First-principles data

When interstitial Au in YAl3N4 (space group Cm) (an ordered alloy) is calculated with DFT-HSE06 (remark: this charge state isn't settled), the nearest-neighbour distance d_NN of Au (neighbour: N), charge +3 is 2.02 Å and the nearest-neighbour distance d_NN of Au (neighbour: N), charge +1 is 1.95 Å.